DFT results

PBEsol0 gives Be2SSe in P-4m2, #115 (+2% (100) biaxial strain, out-of-plane dimension fixed) a computed E_g of 3.98 eV.
PET-OMat-S (machine-learned potential) predicts that TiTaInC in P63mc has a second-order elastic constant C44 of 96.89 GPa, a ν_VRH of 0.227, an isotropic aggregate V_P of 5.282 km s⁻¹, a polycrystalline shear wave velocity of 3.138 km s⁻¹ and a θ_D from elastic constants of 415.1 K.
rSCAN predicts that SrFeCoSi2 (strontium iron cobalt silicide) in I-4m2, #119 has a N(E) within ~0.2 eV of E_F of 0.571 states/eV per atom.
vdW-DF-C09 predicts that In3Al4As7 (indium aluminum arsenide) in R3m, #160 has a computed E_g of 0.77 eV.
PET-OMat-S (machine-learned potential) predicts that Fe3Al2Sn intermetallic in P-3m1, #164 has a VRH shear modulus G of 79.63 GPa, a VRH Young's modulus of 203.9 GPa, a second-order elastic constant C11 of 275.7 GPa, a second-order elastic constant C12 of 102.8 GPa, a second-order elastic constant C13 of 89.53 GPa and a second-order elastic constant C33 of 278.3 GPa.
DFT-HSE06 predicts that Nb2Pt intermetallic in I4/mcm, #140 has a computed E_g of 0.00 eV. As measured, Nb2Pt (P42/mnm) has a band gap of 0 eV (a metal, no gap).
r2SCAN+rVV10 gives AuInSn intermetallic in P6_3mc, #186 a V/N of 23.9 Å3/atom.
DFT-r2SCAN predicts that moissanite-6H (silicon carbide) (biaxial ε_∥ = +2.4%, (0001) plane) has an E_strain of 21.78 meV per atom and a half-trace of the in-plane stress tensor (compression negative) of 13.51 GPa.
optB86b-vdW gives FrTlIBr in P2/m, #10 a mixing enthalpy with respect to R-3m FrTlBr2 and R-3m FrTlI2 of 16.23 meV per atom.
DFT-PBEsol gives SrZnO2 in R-3m (at 12 GPa) (remark: without LO-TO splitting) a highest phonon wavenumber at q = 0 (without LO–TO splitting) of 833 1/cm.
DFT-HSE06 predicts that diniobium nitride in R-3m, #166 has a lowest zone-centre optic mode frequency (negative when imaginary) of 151.7 1/cm.
DFT-PBEsol predicts that LiCu3TiTe4 (lithium copper titanium telluride) in P-43m, #215 (biaxial ε_∥ = +4.5%, (111) plane) has an E_strain of 17.35 meV per atom and a half-trace of the in-plane stress tensor (compression negative) of 2.534 GPa.
PET-OMat-S (machine-learned potential) gives Ti7Ge (titanium germanide) in Pm-3, #200 a formation energy of -0.16 eV/atom.
RS-DDH gives NaAlSe2 in C2 (+2.4% uniaxial strain along [010], other dimensions held) a computed E_g of 4.97 eV.
WC gives TaCo5 intermetallic in Cmmm, #65 a N(E) within ~0.2 eV of E_F of 1.073 states/eV per atom, a spin polarization around the Fermi energy of -40.06 % and a largest local magnetic moment (spin contribution) of 1.325 μB.
DFT-r2SCAN predicts that GaAl3N2As2 in Cmm2, #35 has a V/N of 15.8 Å3/atom.